Simulation summary

LDA predicts that GaAlO3 (R3c, No. 161) (-0.5% isotropic strain within the (0001) plane) has a perpendicular strain ε⊥ along the (0001) normal of 0.332 %.
PBEsol gives manganous sulfide (R-3m, No. 166) (+2.4% isotropic strain within the (0001) plane) a perpendicular strain ε⊥ along the (0001) normal of -2.211 %.
PBEsol predicts that MoN (P63/mmc) (-1% biaxial strain in the (0001) plane) has a perpendicular strain ε⊥ along the (0001) normal of 0.521 %.
PBE+D3(BJ) gives AlB5N6 (R32, No. 155) (-2% isotropic strain within the (0001) plane) a perpendicular strain ε⊥ along the (0001) normal of -0.035 %.
PBEsol gives ordered Mg0.5Zn0.5GeO3 (R3, No. 146) (-1% isotropic strain within the (0001) plane) a perpendicular strain ε⊥ along the (0001) normal of 0.694 %.
PBEsol predicts that CrMoCN (P3m1, No. 156) (-2% isotropic strain within the (0001) plane) has a perpendicular strain ε⊥ along the (0001) normal of 1.995 %.
PBEsol gives K5AgSe3 (P-62m, No. 189) (-1.5% isotropic strain within the (0001) plane) a perpendicular strain ε⊥ along the (0001) normal of 0.034 %.
PBE predicts that rhombohedral double perovskite Ba2BiTaO6 (-2% isotropic strain within the (0001) plane) has a perpendicular strain ε⊥ along the (0001) normal of 2.250 %.